DFT results

At the r2SCAN meta-GGA level, trigonal Ti4Pt13Au3 [No. 164] shows a magnetization M of 0.00 μB per atom.

According to r²SCAN+rVV10, monoclinic Cu3Ga4Se8 [No. 5] has a magnetization M of 0.00 μB per atom.

At the r2SCAN meta-GGA level, cubic Ru4ZnSi3 [No. 229] shows a magnetization M of 0.00 μB per atom.

According to HSE06 hybrid DFT, double perovskite NaLa2TaO6 has a magnetization M of 0.00 μB per atom.

According to HSE06 hybrid DFT, tetragonal Ba2CuScO4 [No. 123] has a magnetization M of 0.00 μB per atom.

At the r²SCAN+rVV10 level, cubic Bi5Se8 [No. 216] (remark: the magnetic order is undecided) shows a magnetization M of 0.06 μB per atom.

According to HSE06 hybrid DFT, rhombohedral Mg2GaSbO6 [No. 146] has a magnetization M of 0.00 μB per atom.

At the r²SCAN+rVV10 level, orthorhombic LiBiO2 [No. 72] shows a magnetization M of 0.00 μB per atom.

At the r2SCAN meta-GGA level, tetragonal TmYBi2 [No. 141] (remark: 4f moments left out) shows a magnetization M of 0.00 μB per atom.

At the r²SCAN+rVV10 level, tetragonal BeZnSi2P4 [No. 82] shows a magnetization M of 0.00 μB per atom.

At the rev-vdW-DF2 level, rhombohedral K2Y2S3 [No. 166] shows a magnetization M of 0.00 μB per atom.

At the r2SCAN meta-GGA level, hexagonal Y4Ni17Ru3 [No. 189] (remark: the magnetic order is undecided) shows a magnetization M of 0.12 μB per atom.

According to r²SCAN+rVV10, Na2Cr2O7 [P-3] has a magnetization M of 0.00 μB per atom.

According to r²SCAN+rVV10, orthorhombic indium vanadate [No. 62] has a magnetization M of 0.00 μB per atom.

At the r2SCAN meta-GGA level, tetragonal Ni12ZnSb3 [No. 123] (remark: the magnetic order is undecided) shows a magnetization M of 0.06 μB per atom.

According to r2SCAN meta-GGA, orthorhombic KNd2CuS4 [No. 63] (remark: 4f moments left out) has a magnetization M of 0.00 μB per atom.